First-principles data

Q: What does r2SCAN+rVV10 give for Ti-doped tetragonal Hf0.5Zr0.5O2 (P42/nmc) with 3.12% of the cation sites substituted (zero pressure, one Zr16Hf15TiO64 SQS)?
A: The calculated density is 8.140 g/cm3 and the effective polar optical phonon frequency is 183 cm^-1.

Q: What does r2SCAN+rVV10 give for the reaction Si-Si + H2 → Si-H + H-Si of one molecule with one Si-Si bond in hydrogenated amorphous silicon, with 10% H (modelled as H12Si108) (at one 2.34 Å bond picked for a low transition state, with the attacked Si bonded to 4 Si, and the leaving Si to 4 Si at angles of 93°, 104° and 139° to the bond) (remark: this method missed its lab check on reaction energies; a learned potential made the glass; some cells of the glass have a lower form)?
A: The reaction Gibbs energy at 25 °C and 1 bar partial pressure of each gas is 0.64 eV, the reaction Gibbs energy at 400 °C and 1 bar partial pressure of each gas is 1.13 eV and the reaction Gibbs energy at 900 °C and 1 bar partial pressure of each gas is 1.77 eV.

Task: estimate the rev-vdW-DF2//r2SCAN+rVV10 result for the reaction Hf(OtBu)4 → C16H35HfO4* + H* (by C-H scission; Hf(OtBu)4 = tetrakis(tert-butoxo)hafnium) at a full inhibitor layer of ethanol (bound by EtOH → C2H5O* + ½ H2; 6.7 per nm²), less one molecule per cell, on bare tungsten(110) (A = 1.48 nm² per cell) (remark: not checked against measurements; an unconfirmed saddle; the inhibitors move aside, over an unknown barrier; the reference layer relaxed to a lower form).
Answer: energy of the transition state with respect to the separated reactants 1.51 eV, activation barrier from the adsorbed state 2.30 eV and transition-state destabilization by the inhibitor (positive if raised), inhibited minus uninhibited surface at their respective best sites 3.74 eV

Task: estimate the PBE0-D3(BJ) on r2SCAN+rVV10 geometries result for the reaction Al-O + HF → Al-F + H-O of one molecule with one Al-O bond in HfAl2O5 with an amorphous structure (for one 1.8 Å Al–O bond chosen for its low-energy transition state, attacked Al coordinated by 4 O, leaving O by 3 Al, Al–O–Al angles 120° and 131° to that bond) (remark: the same calculation in r2SCAN+rVV10 missed its lab check on reaction energies; a learned potential made the glass; other bonds change too; the search is unsure in glasses with a metal; the molecule falls apart with no barrier; includes a lasting rearrangement of the glass).
Answer: reaction energy relative to the gas-phase molecule and the pristine glass (negative = exothermic) -1.28 eV

Q: What does DFT-r2SCAN give for substitutional N at the O site in a-InGaZnO with In:Ga:Zn = 2:1:2 (in place of an O atom that was bonded to two Zn (1.93, 1.93 Å) and two In (2.16, 2.22 Å)) (remark: a learned potential made the glass; not checked against measurements, and a related check on crystals missed; the RPA puts such levels lower in energy; one site in one model)?
A: The (+/-) transition level below the conduction band is 0.74 eV.

Task: estimate the B2GP-PLYP-D3(BJ)//ωB97X-D3(BJ) result for the gas-phase dissociation SiEtF3 → SiF3 + C2H5 (remark: not checked against measurements).
Answer: BDE(0 K) 4.09 eV

Task: estimate the rev-vdW-DF2 on r2SCAN+rVV10 geometries result for the reaction Si-CH3 + NH3 → Si-NH2 + CH4 of one molecule with one Si-CH3 bond in porous organosilicate glass (SiCOH) with a CH3:Si ratio of 2:3 (Si27C18O45H54 model) (at one 1.84 Å bond picked for a low transition state and for a low product, with the attacked Si bonded to 3 O and 1 C, and the leaving C to 3 H and 1 Si at angles of 111°, 111° and 111° to the bond) (remark: barely checked against measurements; the glass is a bond-switching model; probably about 0.2 eV too low, to judge by coupled cluster on molecules).
Answer: transition state energy ETS (referenced to the free gas and pristine glass) 1.89 eV and barrier height from the molecule's lowest-energy configuration adjacent to the bond 2.25 eV

Q: What does DFT-r2SCAN give for an O atom (bonded to 1 In, 2 Ga and 1 Zn; 3.27 Å from the defect) at an O vacancy (charge +2; the missing O was bonded to 1 In and 2 Ga; nearest metals Ga at 1.7 Å, Ga at 2.1 Å, In at 2.8 Å, Zn at 3.0 Å and Ga at 3.4 Å) in In-Ga-Zn oxide (amorphous, 1:4:1 metal atomic ratio) (remark: not checked against measurements; a learned potential made the glass; without the cell's charged background, about 0.2 eV higher per unit of positive charge; with the core hole its sign may differ)?
A: The O 1s binding energy shift in the initial-state approximation, relative to the O mean in the pristine film is 0.42 eV and the ΔEB(O 1s, initial state) with respect to the same site in the defect-free cell is 0.09 eV.